Computed values

Task: estimate the PBEsol result for ordered W₀.₅Mo₀.₅O₃ (space group P4/nmm).
Answer: calculated minimum vertical band gap 0.166 eV